TiWB₂ (space group No. 38), neutral Ti_W defect, 28 atoms per supercell by HSE → density of states N(E) averaged over approximately E_F ± 0.4 eV 0.172 states/eV per atom
Ta₃NbC (space group No. 12) by GGA-PBEsol → Debye temperature (elastic) 339.1 K
BaGeAs2 (space group I-42d), (110) surface, 7.9 Å film by LDA (remark: doubtful: the result may owe much to the strain of another method's geometry) → IP 4.00 eV
BaZn₂Al (space group No. 166), neutral Zn_Al defect, vs. pure elements, 32 atoms/cell by GGA-PBEsol → defect formation energy -0.01 eV
MgVO3 (space group Cmcm), (110) surface, 9.3 Å film by PBEsol+SOC → calculated band gap 0.45 eV
CsRb₄I₅ (space group No. 71) by HISS+SOC → calculated band gap 4.82 eV
La₂Y₂Al₃Ga (space group No. 115) by HSE → density of states N(E) averaged over approximately E_F ± 0.4 eV 0.302 states/eV per atom
InAlPSb (space group No. 11), neutral P_Sb defect, 32 atoms per supercell by r²SCAN → density of states N(E) averaged over approximately E_F ± 0.4 eV 0.262 states/eV per atom
theta-aluminum(III) oxide (space group No. 12), Rh_Al defect (6-fold site), 1 of 24 replaced by PET-MAD-S 1.6 (machine-learned potential) → substitution energy 6.39 eV
InAl4AsSb4 (space group R3m), (11-20) surface, 6.5 Å film by HSE → calculated smallest direct gap 0.782 eV
BaSn₂Te₃ (space group No. 2) by HSE (remark: doubtful) → electron effective mass m* 0.16 m₀
stannite copper cadmium tin sulphide, I_S defect, 1 of 16 replaced by GGA-PBEsol → calculated occupied-unoccupied gap 0.000 eV